First-principles data

[BEEF-vdW] Cd3S3SeZn (R3m, no. 160) (remark: doubtful: it includes the strain energy of another functional's geometry): formation energy = -0.49 eV per atom
[r2SCAN meta-GGA] intermetallic Mn3Sn (Fm-3m, no. 225) (remark: not the ground state): formation energy = 0.07 eV per atom
[r2SCAN meta-GGA] intermetallic YPd4Cu2Al (R-3m, no. 166): formation energy = -0.61 eV per atom
[optB88-vdW] Ge2BiNbO6 (R3) (remark: doubtful: it includes the strain energy of another functional's geometry): formation energy = -1.75 eV per atom
[DFT-LDA] intermetallic Co4InNi (P-6m2, no. 187): formation energy = 0.32 eV per atom
[GGA-PBEsol] intermetallic Ca2Ag (I4/mcm, no. 140): formation energy = -0.22 eV per atom
[GGA-PBEsol] cesium hafnium fluoride (Cs2HfF6) (Fm-3m, no. 225): formation energy = -3.46 eV per atom
[HSE06 hybrid DFT] Ba3Ge2O8Sr (Amm2, no. 38): formation energy = -2.45 eV per atom
[SevenNet-0 (machine-learned potential)] hafnium niobium oxide (Hf3NbO8) (Cmmm, no. 65): formation energy = -3.19 eV per atom
[mBEEF] intermetallic Fe3Pt (Immm, no. 71) (remark: doubtful: it includes the strain energy of another functional's geometry): formation energy = -0.23 eV per atom
[r2SCAN meta-GGA] VMn3Se6 (R-3): formation energy = -0.82 eV per atom
[SevenNet-0 (machine-learned potential)] barium scandium aluminum oxide (BaScAlO4) (Imma, no. 74): formation energy = -2.89 eV per atom
[r2SCAN meta-GGA] As3Cs4In4P (P1, no. 1): formation energy = -0.57 eV per atom
[GGA-PBEsol] strontium calcium gold nitride (SrCaAuN) (Cmcm, no. 63): formation energy = -0.77 eV per atom
[r2SCAN meta-GGA] sodium nickel hydride (Na2NiH4) (I4/mmm, no. 139): formation energy = -0.23 eV per atom
[MACE-MPA-0 (machine-learned potential)] InGa4As3Sb2 (Imm2): formation energy = -0.23 eV per atom
[r2SCAN meta-GGA] intermetallic Mn2Fe2Ni3 (Imm2, no. 44) (remark: doubtful): formation energy = 0.03 eV per atom
[GGA-PBEsol] intermetallic Zr2Sn (I4/mcm, no. 140): formation energy = -0.50 eV per atom
[GGA-PBEsol] intermetallic NiW8 (I4/mmm, no. 139): formation energy = 0.14 eV per atom
[HSE06 hybrid DFT] Be2Ge2P3Sb (C2, no. 5): formation energy = -0.21 eV per atom
[rVV10] C4H9NO2Se (P-1, no. 2): formation energy = -0.40 eV per atom
[GGA-PBEsol] molybdenum vanadium chromium nitride (Mo2VCr2N5) (R3m, no. 160) (remark: doubtful): formation energy = -0.60 eV per atom
[rev-vdW-DF2] Hf2S4Te2Zr (P3m1, no. 156): formation energy = -1.42 eV per atom
[GGA-PBEsol] uranium iron silicide (UFe2Si2) (I4/mmm, no. 139): formation energy = -0.55 eV per atom
[GGA-PBEsol] cesium rubidium tin iodide (CsRbSnI6) (P42/mmc, no. 131): formation energy = -1.12 eV per atom
[GGA-PBEsol] Bi4Cd2GeSn (Ama2, no. 40): formation energy = 0.17 eV per atom
[HSE06 hybrid DFT] Nb2MoPt (P4/mmm): formation energy = -0.38 eV per atom
[optB86b-vdW] ordered HfSe1.25S0.75 (Pm, no. 6), Pm chemical order, 54% hetero-pairs (remark: doubtful: it includes the strain energy of another functional's geometry): formation energy = -1.49 eV per atom
[optB88-vdW] La2Zn3In5 (C2) (remark: doubtful: it includes the strain energy of another functional's geometry): formation energy = -0.30 eV per atom
[vdW-DF-C09] zirconium aluminum carbide (Zr5Al2C3) (R-3m, no. 166): formation energy = -0.83 eV per atom
[r2SCAN meta-GGA] BaClLuTe2 (P4/mmm, no. 123): formation energy = -1.97 eV per atom
[RPA@PBEsol] intermetallic HfPdCoGa (F-43m, no. 216) (remark: doubtful: it includes the strain energy of another functional's geometry): formation energy = -0.54 eV per atom